{"compound": "reaction Ru(chd)(CO)2* → Ru(CO)2* + chd* on Ru(10-11)", "system": "chd: 1,3-cyclohexadiene", "method": "optB88-vdW//rev-vdW-DF2", "remark": "this method puts whole depositions too far uphill", "reaction energy E_rxn, non-interacting separate adsorbates [eV]": -0.34}
{"compound": "Sb_3 on α-cristobalite SiO₂(101) with 4.9 F/nm²", "system": "unreacted with the surface", "method": "GGA-PBEsol", "remark": "the same calculation in r2SCAN+rVV10 missed its lab check", "energy of the heaped or upright form less the flat-lying form [eV]": 0.00}
{"compound": "adsorbate-free Mo(110)", "system": "F atom (in F3Si; bonded to Si, and to Mo of the surface; one of 2 alike) of reacted SiF4 (split into F3Si (on Mo) and F (on Mo)), coverage 0.89 per nm²", "method": "RPBE ΔSCF on r²SCAN+rVV10 geometries", "remark": "its lab check passed, but had no case like this; other products may be lower", "F 1s BE (vs. EF, one-point calibration to experiment) [eV]": 685.69}
{"compound": "amorphous InGaZnO₄ cooled from the melt at 3 K/ps", "system": "O atom (bonded to 1 In, 1 Ga and 1 Zn; 3.77 Å from the defect) at interstitial H (charge -1; as H on metal; nearest metals Zn at 1.6 Å, Ga at 2.0 Å, Zn at 2.2 Å, Zn at 2.8 Å and Ga at 2.9 Å)", "method": "HSE06 on r²SCAN geometries", "remark": "such values missed their lab check; a learned potential made the glass; usually not the lowest form at this charge", "C_Q(¹⁷O) [MHz]": 4.58}
{"compound": "amorphous Al₂O₃ with 7.2×10¹⁴ OH/cm²", "system": "MoCl5 adsorbed on a full inhibitor layer of benzenethiol (bound by PhSH + OH* → C6H5S* + H2O; 2.7 per nm²), 1.11 nm² cell, gas at 10 Pa", "method": "transition-state theory on rev-vdW-DF2//r²SCAN+rVV10", "remark": "not checked against measurements; one patch of a glass that a learned potential made; the slab has a lower form; with estimated vibrations", "log10(equilibrium coverage) of the molecularly adsorbed species at 400 °C, as a fraction of sites and with reactions neglected": -4.9}
{"compound": "wurtzite GaN with Gd on 25% of the cation sites", "system": "stress-free, one quasi-random Ga36Gd12N48 cell, single domain", "method": "GGA-PBEsol", "remark": "the same calculation in r2SCAN+rVV10 missed its lab check", "d33 [pm/V]": 10.5, "d31 [pm/V]": -4.8, "d15 [pm/V]": -5.3, "effective piezoelectric coefficient d33,f of a clamped film along c [pm/V]": 6.06}
{"compound": "substitutional Ga at the Σ5(210)[001] symmetric tilt grain boundary in fcc Al", "system": "one Ga atom per 0.18 nm² of boundary, pulled along its normal at 0 K with the lateral lattice held, 32-site bicrystal 4.0 Å across at its narrowest with boundaries 15 Å apart", "method": "GGA-PBEsol", "remark": "not checked against measurements; usually a few % past an instability", "ideal strength in tension, taken as the highest normal stress [GPa]": 8.8}
{"compound": "bare TiN(100) versus amorphous SiO₂ with 4.1 OH per nm²", "system": "initial uptake of tricarbonyl(1,3-cyclohexadiene)ruthenium after the inhibitor acetylacetone (enol) (100 Pa; a full layer wherever it stays), precursor at 10 Pa", "method": "transition-state theory on rev-vdW-DF2//r²SCAN+rVV10 (no better than guessing on published processes)", "remark": "this method missed its lab check on sticking probabilities; first steps on ideal surfaces, not a film's selectivity; one patch of a glass that a learned potential made; the limits are for a further step that takes 1 s or no time; the slab has a lower form; this approach missed its lab check on selectivity; uptake on SiO2 may be too low; uptake on TiN(100) may be too low", "lower bound of log10 of the TiN(100)-to-SiO₂ uptake-rate ratio at 150 °C": -38.6, "lower bound of log10 of the TiN(100)-to-SiO₂ uptake-rate ratio at 250 °C": -31.4, "lower bound of log10 of the TiN(100)-to-SiO₂ uptake-rate ratio at 350 °C": -26.6, "upper limit of the common logarithm of the ratio of the uptake rate on the (100) surface of TiN to that on SiO₂ at 150 °C": -29.2, "upper limit of the common logarithm of the ratio of the uptake rate on the (100) surface of TiN to that on SiO₂ at 250 °C": -22.1, "upper limit of the common logarithm of the ratio of the uptake rate on the (100) surface of TiN to that on SiO₂ at 350 °C": -18.9}
{"compound": "polar orthorhombic Hf₀.₅Zr₀.₅O₂ (space group 29) with cation-site Ca at 3.12% and compensating O vacancies on 1.56% of the O sublattice", "system": "stress-free, one quasi-random Zr16Hf15CaO63 cell, uniform polarization reversal through the tetragonal structure", "method": "r²SCAN+rVV10", "remark": "not checked against measurements", "ferroelectric switching energy barrier [meV per formula unit]": 48.4, "energy of the switched state relative to the initial state, with the dopant sites unchanged [meV per formula unit]": 17.3, "spontaneous polarisation along c, taken as half the switched charge [μC/cm2]": 48.7}
{"compound": "the gas-phase dissociative ionization e⁻ + GeCl3(OMe) → GeCl2(OMe)⁺ + Cl + 2 e⁻", "method": "ωB97M-V//ωB97X-D3(BJ)", "remark": "not checked against measurements", "0 K thermochemical threshold energy [eV]": 11.90}
{"compound": "acetone adsorbed on hydroxylated monoclinic HfO2(-111), with 2.3 terminal OH and 2.3 bridging OH per nm²", "system": "coverage 0.76 per nm², intact", "method": "r²SCAN+rVV10", "remark": "a bond of the surface opens", "E_def(surface) [eV]": 1.54, "adsorbate preparation energy [eV]": 1.68, "interaction energy of the deformed adsorbate and surface [eV]": -4.56, "Ec^nl contribution to E_ads [eV]": -0.35}
{"compound": "adatom on Rh(111)", "system": "reaction Rh* + Hacac(g) → Rh(acac)(g) + 0.5 H2(g) at the added Rh atom (originally bonded to 3 Rh), 1.55 nm² cell", "method": "r²SCAN+rVV10", "remark": "not checked against measurements; another spin state is close in energy; r2SCAN+rVV10's magnetism here may be an artefact", "net reaction energy per atom removed [eV]": 2.65}
{"compound": "CHCHCCCH₂CHC* + O* → CCHCH₂CCCHC* + OH* step on the (111) surface of Ir", "method": "rev-vdW-DF2", "remark": "not checked against measurements", "reaction energy E_rxn, non-interacting separate adsorbates [eV]": 0.53}
{"compound": "4H-SiC", "system": "vacancy-mediated P diffusion on the Si sublattice, path: the lowest for long-range travel within one plane, charge -2", "method": "HSE", "remark": "a rival form or path lies close; the supercell may bias an open shell's anisotropy; not checked against measurements", "strain derivative of the migration barrier for biaxial strain in the (001) plane (tensile positive) [meV/%]": 84, "minimum strain derivative of the migration barrier over orientations, uniaxial stress along [100] (tensile strain positive) [meV/%]": -41, "(∂Em/∂ε)_max over orientations, uniaxial stress along [100], tension positive [meV/%]": 171}
{"compound": "ZrSi₂(131)", "space_group": "Cmcm", "system": "outer planes as cut: Zr/Si/Si/Zr at depths of 0.0/0.1/1.9/2.0 Å, axes: 3.7 × 14.8 × 3.7 Å", "method": "r²SCAN+rVV10//rev-vdW-DF2", "remark": "not checked against measurements", "E_surf (at mid-range chemical potentials) [J m⁻²]": 2.47}
{"compound": "amorphous Si3N4 with 4.3 NH2 and 4.3 NH per nm²", "system": "reaction RuO4 → RuO4* (in which the surface's Si-N bond parts) at a full inhibitor layer of benzenethiol (bound by PhSH + NH2* → C6H5S* + NH3; 3.4 per nm²), 1.16 nm² cell, gas at 10 Pa", "method": "transition-state theory on HSE06-D3(BJ)//r²SCAN+rVV10", "remark": "not checked against measurements; from a constrained structure, not a true saddle; its edge-sharing tetrahedra may be unusually reactive; one patch of a glass that a learned potential made; the slab has a lower form; with estimated vibrations", "log10(k/s⁻¹) from the adsorbed state at 250 °C": -10.9}
{"compound": "isolated TiO₂(101) slab of 4 cation layers cleaved from bulk anatase (I41/amd)", "system": "at -2% biaxial strain, bare", "method": "r²SCAN+rVV10", "remark": "not checked against measurements; the k-mesh can miss a band edge", "average ionization potential of the two surfaces [eV]": 7.70, "E_vac − E_CBM averaged over both faces [eV]": 4.84, "calculated band-gap energy (counting any surface states) [eV]": 2.85}
{"compound": "the reaction SiICH3* → CH3* + SiI* on Si-terminated C54-TiSi2(111)", "method": "RPBE//rev-vdW-DF2", "remark": "not checked against measurements", "reaction energy E_rxn, non-interacting separate adsorbates [eV]": 0.48}
{"compound": "the aqueous cleavage of the Zn-O bond of Zn(OH)(H2O)2-OSn(OH)3 (a cluster model of an oxide of In, Ga, Zn or Sn, such as IGZO or ITO) by HF2⁻", "system": "3 further explicit waters, etchant at 1 mol/L, a path on which the metal first binds the new group", "method": "ωB97M-V/C-PCM//B3LYP-D4", "remark": "this method missed its lab check; includes the metal's uptake of water; the metal may hold too few waters; forms with a further bridge, which can be much lower, were left out", "ΔGPC relative to isolated reactants (T = 25 °C) [kJ/mol]": -110.6}
{"compound": "c-[CH(O)CHCHCHCH]* + O* → c-[CCHCH(O)CHCH]* + OH* on W(110)", "method": "optB88-vdW//rev-vdW-DF2", "remark": "not checked against measurements", "reaction energy E_rxn, non-interacting separate adsorbates [eV]": 1.12}
{"compound": "wurtzite GaN", "space_group": "P6₃mc", "system": "Nᵢ-B_Ga complex, charge +2, spin 1/2, about Cs symmetry, nucleus: Ga with 4 N at 1.91 to 1.94 Å, 4.05 Å from the atom with the most spin", "method": "HSE", "remark": "the isotropic part lacks core polarization", "gallium-69 contact hyperfine constant [MHz]": 16.0, "b(⁶⁹Ga) (axial hf term, A∥ = a + 2b) [MHz]": 1.93}
{"compound": "one Ta atom on an ideal, vacancy-free GaS ML membrane (freestanding)", "system": "where it lands, in a periodic sheet of 64 atoms", "method": "r²SCAN+rVV10", "highest occupied level relative to vacuum on the atom side [eV]": -5.04, "E_LUMO vs. vacuum level on the side with the atom [eV]": -4.09}
{"compound": "interstitial H in amorphous In-Ga-Zn oxide (In:Ga:Zn = 1:1:4)", "system": "charge +1, as a hydroxyl whose O is bonded to Zn at 1.99 Å, Ga at 2.01 Å, Zn at 2.25 Å, with the next O 1.84 Å from H", "method": "r²SCAN", "remark": "a learned potential made the glass; this method's wavenumbers just missed their lab check", "calculated harmonic O-H stretch frequency [cm⁻¹]": 3231, "O–H bond distance [Å]": 0.992, "net Bader charge of H [e]": 0.61}
{"compound": "diamond cubic Si", "space_group": "Fd3̄m", "system": "point defect Cu_Si, charge -2, spin 1/2, about Cs symmetry, nucleus: Si with 4 Si at 2.36 to 2.37 Å, 5.72 Å from the atom with the most spin, mean of 2 alike", "method": "r²SCAN on HSE06 geometries", "remark": "the isotropic part lacks core polarization", "²⁹Si Fermi contact term [MHz]": -30.8, "A_dip(²⁹Si) (A∥ = A_iso + 2A_dip) [MHz]": -4.23}
{"compound": "post-reaction complex in the gas-phase reaction of SiCl₃(CH₂CH₂CH₃) with Si(NH₂)₄ to give SiCl₂(NH₂)(CH₂CH₂CH₃) and SiCl(NH₂)₃", "system": "singlet; second reactant: a molecular model of an amino group; surface modeled: silicon nitride", "method": "ωB97X-D3(BJ)", "ΔS with respect to the free reactants at 298 K and 1 bar [J/(mol K)]": -155.0, "Hirshfeld group charge Q of the atoms originating from the first reactant [e]": -0.11}
{"compound": "Ruddlesden-Popper Sr4Ti3O10", "system": "(001) film at -0.5% biaxial strain, space group Cmce, the ideal Ruddlesden-Popper cell's axes a ≤ b", "method": "GGA-PBEsol", "remark": "not checked against measurements", "unit cell parameter a [Å]": 3.867, "cell length b [Å]": 3.867, "unit cell parameter c [Å]": 28.119, "V per formula unit [Å3]": 210.26, "mean octahedron–anion–octahedron bond angle [°]": 175.6}
{"compound": "amorphous SiC:H dielectric whose H atomic fraction is 42% (represented by Si₄₀C₄₄H₆₀)", "system": "reaction Si-C + NH3 → Si-NH2 + H-C of one molecule with one Si-C bond, at one 1.88 Å bond picked as typical, with the attacked Si bonded to 4 C, and the leaving C to 2 H and 2 Si at angles of 107°, 108° and 111° to the bond", "method": "PBE0-D3(BJ) on r²SCAN+rVV10 geometries", "remark": "barely checked against measurements; the glass is a bond-switching model; probably about 0.2 eV too low, to judge by coupled cluster on molecules", "ΔE‡ (relative to the separated gas molecule and glass) [eV]": 3.46, "barrier height from the molecule's lowest-energy configuration adjacent to the bond [eV]": 3.83}
{"compound": "reaction TaH3(Cp)* → TaH3* + (Cp)* on N-terminated ε-TaN(10-11)", "method": "harmonic transition-state theory on r²SCAN+rVV10//rev-vdW-DF2", "remark": "the same calculation in rev-vdW-DF2 missed its lab check on barriers; a much lower path may exist; DFT didn't follow the whole path", "log10 of the forward rate coefficient in s⁻¹ at 200 °C": -6.2, "log10 of the forward rate coefficient in s⁻¹ at 300 °C": -2.8, "log10 of the forward rate coefficient in s⁻¹ at 400 °C": -0.4, "base-10 logarithm of the per-site reverse rate constant in s⁻¹ at 300 °C and unit coverages": 2.4}
{"compound": "amorphous In2O3", "system": "In atom (bonded to 5 O at 2.08 to 2.23 Å) (the higher in coupling of 2 such), defect-free, quenched sample 2", "method": "r²SCAN", "remark": "such values missed their lab check, which had only other elements; a learned potential made the glass", "C_Q(¹¹⁵In) [MHz]": -138, "EFG asymmetry parameter η": 0.62}
{"compound": "Si₂CN₄", "space_group": "Aea2", "system": "point defect Al_C", "method": "r²SCAN", "remark": "the spin is unsure", "number of singly occupied orbitals in the +3 charge state": 2, "number of singly occupied orbitals in the +1 charge state": 2, "number of singly occupied orbitals in the 0 charge state": 1, "number of singly occupied orbitals in the -1 charge state": 0.0, "m_loc(Al), q = +3, PAW-sphere projection [μ_B]": 0.02, "m_loc(Al), q = +1, PAW-sphere projection [μ_B]": -0.02}
{"compound": "the reaction CHCHCHCHCHCHCHCH* + O* → CHCHCHCHCHCHCCH* + OH* on Cu(111)", "method": "harmonic transition-state theory on rev-vdW-DF2", "remark": "this method missed its lab check on barriers", "log10 of the forward rate constant in s⁻¹ at 200 °C, per site at unit coverages": 2.2, "log10 of the forward rate constant in s⁻¹ at 300 °C, per site at unit coverages": 4.2, "log10 of the forward rate constant in s⁻¹ at 400 °C, per site at unit coverages": 5.6, "base-10 logarithm of the per-site reverse rate constant in s⁻¹ at 300 °C and unit coverages": 2.9}
{"compound": "Ga₂O₃ in the amorphous phase", "system": "Ga atom (neighbours O at 1.84, 1.92 and 1.97 Å; H at 1.52 Å; nearest metal Ga at 2.89 Å; 1.52 Å from the defect) at interstitial H (charge -1; as H on metal; nearest metals Ga at 1.5 Å, Ga at 2.3 Å, Ga at 3.0 Å, Ga at 3.4 Å and Ga at 3.5 Å)", "method": "r²SCAN ΔSCF", "remark": "not checked against measurements; a learned potential made the glass; usually not the lowest form at this charge; includes a lasting rearrangement of the glass; without the cell's charged background, about 0.2 eV higher per unit of positive charge", "Ga 2p core-level shift (CLS) from the mean Ga binding energy in the pristine film [eV]": -0.15}